DFT results

ZrWMo2S8 (zirconium tungsten molybdenum sulfide) [Pmm2, orthorhombic], uniaxial strain ∥ [100]: -1% by PBE+D3(BJ) → volume 18 Å³ per atom